Crystal & Case & Method & Remark & Solute binding energy relative to a substitutional site in bulk Ir, negative if bound [eV] \\
\hline
W impurity at the Σ9 (221)[1-10] symmetric tilt grain boundary in face-centered cubic Ir & solute swapped for an Ir atom 1.7 Å from the plane of the boundary, one per 0.89 nm² of boundary area & r2SCAN & this method missed its lab check & 0.18 \\